Formula  Symmetry  Method  Remark  Result
Nd2ScGe2  P4/mbm  DFT (r2SCAN)  -  ρ_calc 6.41 g/cm^3; decomposition energy (negative if stable) 34 meV per atom; D(EF) 0.55 per eV per atom
SrAl2Si2  P-3m1  DFT (r2SCAN)  -  shear modulus 46 GPa; modulus of elasticity 111 GPa
KNa2Ca4Fe8As8P4  P-1  DFT (r2SCAN)  -  magnetic moment per atom 0.00 μ_B/atom
FeHfZrS5  C2/m  r²SCAN+rVV10  -  ρ_calc 4.94 g/cm^3; decomposition energy (negative if stable) 32 meV per atom; E_coh 5.57 eV per atom
Sr2HgSn  Fm-3m  r²SCAN+rVV10  -  E_f -0.76 eV per atom
K4CdO3  Imm2  G₀W₀@HSE06  -  minimum direct energy gap Eg from HSE06-based G₀W₀ 3.63 eV; G0W0 offset of the lowest direct gap above the band gap (HSE06 starting point) 0.06 eV
FeZrF7  Immm  r²SCAN+U+rVV10  -  E_f -3.41 eV per atom
L12-ordered Mn3Ir(221) surface  -  DFT (r2SCAN)  -  surface energy per unit area 2.12 J m-2
La3ScAs4  C2/m  r²SCAN+rVV10  -  E_f -1.72 eV per atom
Sc2GaN3  P3m1  DFT (r2SCAN)  the magnetic order is undecided  magnetic moment per atom 0.01 μ_B/atom
GaTiO3  C2/m  r²SCAN+U  -  atomic volume 11.3 Å3/atom
Ca38Mn7Bi15N15  C2/m  r²SCAN+rVV10  -  calculated minimum direct band gap 0.51 eV